Crystal & Symmetry & System & Functional & Result \\
\hline
CrWCN(11-20) slab & P3m1, trigonal & film thickness 4.2 Å & optB86b-vdW & N(E) within ~0.2 eV of E$_{F}$ 0.700 states/eV per atom; spin polarisation near the Fermi level 11.67 %; largest single-site spin moment (m$_{max}$) 0.437 Bohr magnetons \\
TiPdZnAl(110) slab & F-43m, cubic & film thickness 10.9 Å & MS-PBEl & N(E) within ~0.2 eV of E$_{F}$ 0.367 states/eV per atom \\
HfAgZn & P4/nmm, tetragonal & - & DFT (r2SCAN) & N(E) within ~0.2 eV of E$_{F}$ 0.466 states/eV per atom \\
AuGa & Pnma & - & PBEsol+D3 & N(E) within ~0.2 eV of E$_{F}$ 0.237 states/eV per atom \\